Hf3Si3N8 (R3) by PBE → mean electron effective mass 0.97 m_e
Bi3SbTe6 (Cm), sheet, 2 layers by r2SCAN+rVV10 → calculated band gap 0.68 eV
GeSiO4 (Pmn21), (100) surface, 5.6 Å film by PBE+D3(BJ) → calculated band gap 2.86 eV
Y2ScInN4 (R-3m), (11-20) surface, 5.1 Å film by PBE → surface energy 2.17 J/m2
famatinite Cu3SbS4 (I-42m), Si on the Sb site (SiSb), substitution level 1/4 by PBEsol → lattice constant a 5.293 Å, lattice constant c 10.59 Å, mean distance from the doped site to its 4 nearest neighbours 2.180 Å, change in volume per atom -2.761 %
ordered Pt2Si0.5Ge0.5 (Cmmm) by PBEsol → density of states within about 0.4 eV of the Fermi level 0.266 states/eV per atom
Ge5Si2 (P-1), neutral O interstitial (O(i)), 28 atoms/cell by PBEsol → largest shift of a host atom 0.445 Å
Na2CdPb (F-43m), Ga on the Cd site (GaCd), substitution level 1/8 by PBE → density of states within about 0.4 eV of the Fermi level 0.246 states/eV per atom
(11-20) AlBN2 surface (R3m), t_film = 7.2 Å by rev-vdW-DF2 → calculated band gap 1.87 eV
Zr2CN (R-3m), neutral O interstitial (O(i)), 28 atoms/cell by PBE → density of states within about 0.4 eV of the Fermi level 0.209 states/eV per atom
In6Al, (100) film, about 12 Å thick by PBE → work function 3.85 eV
Mg3CdZn2O6 (P3m1), neutral Mg vacancy (VMg) (site 2 of 3), 36-atom host supercell, chemical potentials taken from the elemental phases by WC (remark: doubtful: it includes the strain energy of another functional's geometry) → formation energy 8.73 eV
ordered WSe1.5Te0.5 (P2_1/m) by r2SCAN+rVV10 (remark: doubtful: it includes the strain energy of another functional's geometry) → formation energy -0.44 eV/atom
WSe2 (P6_3/mmc), neutral Se on the W site (SeW), -1.2% biaxial (0001) strain, 24-atom supercell, W-rich conditions by PBE+D3(BJ) → formation energy 5.93 eV
NaLaNi4Si2 (P-6m2), neutral Ni vacancy (VNi) (site 2 of 2), 32 atoms/cell by LDA → density of states within about 0.4 eV of the Fermi level 0.648 states/eV per atom
PtNiSi2, (010) thin film, ≈11-Å-thick layer with the outermost Si substituted by Al, indices in the ordered crystal's lattice basis by PBEsol → work function 4.24 eV
TiCrH (Amm2), (010) surface, 4.8 Å film by PET-OMat-S (machine-learned potential) → surface energy 1.96 J/m2
ordered Sn0.25Si0.75C (P3m1), Sb on the Si site (SbSi) (site 2 of 3), substitution level 1/12 by PBE (remark: doubtful: it includes the strain energy of another functional's geometry) → substitution energy 3.85 eV
GeSc2Te4 (I-4m2), Pb on the Sc site (PbSc) (site 2 of 2), substitution level 1/10 by PBE → calculated widest gap near the Fermi level 0.429 eV, calculated gap between filled and empty levels 0.000 eV
Mg3ZnS4 (R-3m), (11-20) surface, 9.1 Å film by PBEsol → electron affinity 3.83 eV
Ca3Ag3P2As (P31m), neutral Ca vacancy (VCa), 27 atoms/cell by LDA → calculated gap between filled and empty levels 0.000 eV
Ti3CrCN3 (Cm), (010) surface, 7.5 Å film by r2SCAN → net magnetic moment 0.29 μB/atom
TiSnS4 (P2/m), Bi substituting for Ti, 1 in 4 by r2SCAN → density of states within about 0.4 eV of the Fermi level 0.194 states/eV per atom
Zr2CSn MAX phase (P6_3/mmc), N on the C site (NC), substitution level 1/8 by PET-MAD-S 1.6 (machine-learned potential) → substitution energy -1.59 eV